Computed values

- amorphous HfO2 with 6.7 OH per nm², reaction [C7H7N]H* + Hf(NMe2)4 → [C7H7N]Hf(NMe2)3* + HNMe2 (Hf(NMe2)4 = tetrakis(dimethylamido)hafnium) at a full inhibitor layer of p-toluidine (bound by toluidine + OH* → C7H8N* + H2O; 4.2 per nm²), less one molecule per cell,, 1.19 nm² cell, gas at 10 Pa: transition-state theory on rev-vdW-DF2//r2SCAN+rVV10 (remark: not checked against measurements; an unconfirmed saddle; one patch of a glass that a learned potential made; other bonds change too; with estimated vibrations) Arrhenius activation energy of the reaction from the adsorbed state (250 °C) 2.05 eV, log10 of the rate constant of the reaction from the adsorbed state in s⁻¹ (250 °C) -10.7, log10 of the reverse rate constant in s⁻¹ (250 °C) 9.6, log10 of the reaction probability per collision (250 °C) -23.8
- bare Cu(111), HfCl4 adsorbed on a full inhibitor layer of octylphosphonic acid (bound by OctPO3H2 → PC8H18O3* + ½ H2; 5.4 per nm²), 1.48 nm² cell, gas at 10 Pa: transition-state theory on r2SCAN+rVV10 (remark: not checked against measurements; with estimated vibrations) log10 of the equilibrium fractional coverage by the intact molecule, ignoring reactions (250 °C) -10.2
- a-SiO2 slab with 4.1 surface OH per nm², reaction O-[C3H9Si]* + ZrCp(NMe2)3 → O-Zr(C5H5)(NMe2)2* + [C3H9Si]NMe2 (ZrCp(NMe2)3 = (cyclopentadienyl)tris(dimethylamido)zirconium) at a full inhibitor layer of (dimethylamino)trimethylsilane (bound by SiMe3(NMe2) + H* → SiC3H9* + C2H7N; 2.8 per nm²), less one molecule per cell,, 1.45 nm² cell, gas at 10 Pa: transition-state theory on rev-vdW-DF2//r2SCAN+rVV10 (remark: not checked against measurements; a higher saddle may lie on the way; from a constrained structure, not a true saddle; one patch of a glass that a learned potential made; the slab has a lower form; with estimated vibrations) log10 of the rate constant of the reaction from the adsorbed state in s⁻¹ (250 °C) -16.1
- clean W(110), reaction Mo(MeCp)(CO)2(NO) → O* + C8H7MoNO2* (Mo(MeCp)(CO)2(NO) = dicarbonyl(methylcyclopentadienyl)(nitrosyl)molybdenum) at a full inhibitor layer of butanethiol (bound by BuSH → C4H9S* + ½ H2; 6.1 per nm²), less one molecule per cell,, 1.48 nm² cell, gas at 10 Pa: transition-state theory on rev-vdW-DF2//r2SCAN+rVV10 (remark: not checked against measurements; a spectator ligand has slipped on or left its metal; from a constrained structure, not a true saddle; the inhibitors move aside, over an unknown barrier; the reference layer relaxed to a lower form; the top may be a constrained point on the way into the layer; with estimated vibrations) log10 of the net rate per site in s⁻¹, ignoring competing reactions (150 °C) -21.2, log10 of the net rate per site in s⁻¹, ignoring competing reactions (250 °C) -17.5, log10 of the net rate per site in s⁻¹, ignoring competing reactions (350 °C) -15.0
- clean Rh(111), reaction Ru(EtCp)2 → C14H17Ru* + H* (by C-H scission; Ru(EtCp)2 = bis(ethylcyclopentadienyl)ruthenium) at a full inhibitor layer of butanethiol (bound by BuSH → C4H9S* + ½ H2; 7.0 per nm²), less one molecule per cell,, 0.99 nm² cell, gas at 10 Pa: transition-state theory on rev-vdW-DF2//r2SCAN+rVV10 (remark: not checked against measurements; a higher saddle may lie on the way; assumes that the H is carried off; its electronic state is in doubt; r2SCAN+rVV10's magnetism here may be an artefact; the reference layer relaxed to a lower form; with estimated vibrations) log10 of the net rate per site in s⁻¹, ignoring competing reactions (150 °C) -39.9, log10 of the net rate per site in s⁻¹, ignoring competing reactions (250 °C) -32.6, log10 of the net rate per site in s⁻¹, ignoring competing reactions (350 °C) -27.5
- clean (100)-oriented TiN surface, tricarbonyl(trimethylenemethane)ruthenium adsorbed on a full inhibitor layer of imidazole (bound by imidazole → C3H3N2* + ½ H2; 3.9 per nm²), less one molecule per cell,, 1.78 nm² cell, gas at 10 Pa: transition-state theory on optB88-vdW//r2SCAN+rVV10 (remark: not checked against measurements; with estimated vibrations) log10 of the equilibrium fractional coverage by the intact molecule, ignoring reactions (250 °C) -1.6
- Ru(0001), with a quarter layer of O in hcp hollows (2×2), bis(ethylcyclopentadienyl)ruthenium adsorbed on a full inhibitor layer of butanethiol (bound by BuSH → C4H9S* + ½ H2; 5.7 per nm²), 1.76 nm² cell, gas at 10 Pa: transition-state theory on rev-vdW-DF2//r2SCAN+rVV10 (remark: not checked against measurements; with estimated vibrations) log10 of the equilibrium fractional coverage by the intact molecule, ignoring reactions (250 °C) -10.9
- amorphous Al2O3 with 7.2 OH per nm², reaction O-H* + MoO2(acac)2 → O-MoO2(acac)* + Hacac (MoO2(acac)2 = bis(acetylacetonato)dioxomolybdenum) at a full inhibitor layer of acetic acid (bound by AcOH + OH* → C2H3O2* + H2O; 5.4 per nm²), 1.11 nm² cell, gas at 10 Pa: transition-state theory on rev-vdW-DF2//r2SCAN+rVV10 (remark: not checked against measurements; crowded by its periodic images; one patch of a glass that a learned potential made; the inhibitors move aside, over an unknown barrier; the reference layer relaxed to a lower form; the slab has a lower form; with estimated vibrations) Arrhenius activation energy of the reaction from the adsorbed state (250 °C) 2.72 eV, log10 of the rate constant of the reaction from the adsorbed state in s⁻¹ (250 °C) -16.1
- amorphous MoO3 with 4.1 OH/nm² (model of the native oxide on Mo), reaction C4H9S* + H2O → BuSH + OH* at a full inhibitor layer of butanethiol (bound by BuSH + OH* → C4H9S* + H2O; 4.1 per nm²), 1.46 nm² cell, gas at 10 Pa: transition-state theory on HSE06-D3(BJ)//r2SCAN+rVV10 (remark: r2SCAN+rVV10 missed its lab check on layers' densities and losses; an upper limit; from a constrained structure, not a true saddle; one patch of a glass that a learned potential made; the loss may only thin the layer; with estimated vibrations) log10 of the net rate per site in s⁻¹, ignoring competing reactions (150 °C) -14.4, log10 of the net rate per site in s⁻¹, ignoring competing reactions (250 °C) -11.0, log10 of the net rate per site in s⁻¹, ignoring competing reactions (350 °C) -8.7, log10 of the net rate per site in s⁻¹, ignoring competing reactions (450 °C) -7.0
- amorphous Si3N4, surface groups: 4.3 NH2/nm² + 4.3 NH/nm², reaction C8H18O3P* + H* → C8H18 + HO3P* at a full inhibitor layer of octylphosphonic acid (bound by OctPO3H2 + NH2* → PC8H18O3* + NH3; 4.3 per nm²), 1.16 nm² cell: transition-state theory on HSE06-D3(BJ)//r2SCAN+rVV10 (remark: r2SCAN+rVV10 missed its lab check on layers' densities and losses; its edge-sharing tetrahedra may be unusually reactive; one patch of a glass that a learned potential made; other bonds change too; the slab has a lower form) log10 of the reverse rate constant in s⁻¹ (250 °C) 10.7
- disordered RuO2 adlayer on Ru(0001) with surface OH coverage of 3.8 per nm² (model of native RuOx on Ru), MoCl5 adsorbed on a full inhibitor layer of acetylacetone (enol) (bound by Hacac + OH* → C5H7O2* + H2O; 2.5 per nm²), 1.57 nm² cell: transition-state theory on r2SCAN+rVV10 (remark: not checked against measurements; one patch of a glass that a learned potential made; with estimated vibrations) Arrhenius activation energy of molecular desorption (400 °C) 1.61 eV, log10 of the prefactor of molecular desorption in s⁻¹ (400 °C) 19.0, log10 of the rate constant of molecular desorption in s⁻¹ (250 °C) 3.5, log10 of the rate constant of molecular desorption in s⁻¹ (400 °C) 7.0, log10 of the rate constant of molecular desorption in s⁻¹ (550 °C) 9.1
- bare Cu(111) vs. AlN(0001) with θ(NH2) = 0.75 and θ(NH3) = 0.25 per top Al atom, initial uptake of dimethylbis(methylcyclopentadienyl)hafnium with no inhibitor, precursor at 10 Pa: transition-state theory on rev-vdW-DF2//r2SCAN+rVV10 (no better than guessing on published processes) (remark: this method missed its lab check on sticking probabilities; first steps on ideal surfaces, not a film's selectivity; the limits are for a further step that takes 1 s or no time; this approach missed its lab check on selectivity; uptake on AlN is rough; uptake on Cu(111) may be too high) lower limit of log10 of the uptake rate on Cu(111) over that on AlN (150 °C) 13.8, lower limit of log10 of the uptake rate on Cu(111) over that on AlN (250 °C) 11.4, lower limit of log10 of the uptake rate on Cu(111) over that on AlN (350 °C) 9.9, upper limit of log10 of the uptake rate on Cu(111) over that on AlN (150 °C) 23.3, upper limit of log10 of the uptake rate on Cu(111) over that on AlN (250 °C) 18.8, upper limit of log10 of the uptake rate on Cu(111) over that on AlN (350 °C) 15.7
- clean Mo(110), reaction C4H9S* + H2 → BuSH + H* at a full inhibitor layer of butanethiol (bound by BuSH → C4H9S* + ½ H2; 5.9 per nm²), 1.54 nm² cell, gas at 10 Pa: transition-state theory on r2SCAN+rVV10 (remark: this method missed its lab check on layers' densities and losses; a higher saddle may lie on the way; an upper limit) log10 of the reaction probability per collision (250 °C) -14.7
- hydroxylated rutile SnO2(110), with 4.7 terminal OH and 4.7 bridging OH per nm², reaction O-H* + RuCp2 → O-Ru(C5H5)* + CpH (RuCp2 = bis(cyclopentadienyl)ruthenium), 1.29 nm² cell: rev-vdW-DF2//r2SCAN+rVV10 (remark: not checked against measurements; other bonds change too; sensitive to the slab's thickness) reaction energy (from the separated reactants to the adsorbed products) 0.61 eV, reaction energy (from the separated reactants to the separated products) 1.87 eV, desorption energy of the gaseous product 1.26 eV
- clean Pt(111), H2 adsorbed on a full inhibitor layer of butanethiol (bound by BuSH → C4H9S* + ½ H2; 5.4 per nm²), 1.67 nm² cell, gas at 10 Pa: transition-state theory on optB88-vdW//r2SCAN+rVV10 (remark: r2SCAN+rVV10 missed its lab check on layers' densities and losses; the reference surface relaxed to a lower form) log10 of the equilibrium fractional coverage by the intact molecule, ignoring reactions (250 °C) -6.0
- Si(100)-(2×1), with one H on each dimer atom, carrying the product of Mo(cht)(CO)3 → Mo(cht)(CO)2* + CO, H2 adsorbed, 1.18 nm² cell: transition-state theory on HSE06-D3(BJ)//r2SCAN+rVV10 (remark: not checked against measurements) log10 of the rate constant of molecular desorption in s⁻¹ (150 °C) 12.4, log10 of the rate constant of molecular desorption in s⁻¹ (250 °C) 12.3, log10 of the rate constant of molecular desorption in s⁻¹ (350 °C) 12.3, log10 of the rate constant of molecular desorption in s⁻¹ (450 °C) 12.3